Simulation summary

We ran r²SCAN+rVV10 on In substituting for Zn (site 1 of 3) in Hg2Zn3Se3Te2 [Cm] (1 in 9) (remark: doubtful: it includes the strain energy of another functional's geometry) and found that its substitution energy is 1.06 eV.